Computed values

Task: estimate the PBE0-D3(BJ)//ωB97X-D3(BJ) result for the gas-phase dissociative electron attachment e⁻ + SbH2(NCO) → SbH(NCO)⁻ + H (remark: not checked against measurements).
Answer: thermochemical threshold energy at 0 K 0.89 eV

Q: What does CCSD(T)//ωB97X-D3(BJ) give for dissociative electron capture by gaseous SiHFBrI to give SiFBrI⁻ and atomic hydrogen (remark: not checked against measurements)?
A: The thermochemical threshold energy at 0 K is 0.78 eV.